Calculated properties

WO3 (P-421m) by r2SCAN => relative total energy (P4/ncc phase taken as zero) -0.990 meV per atom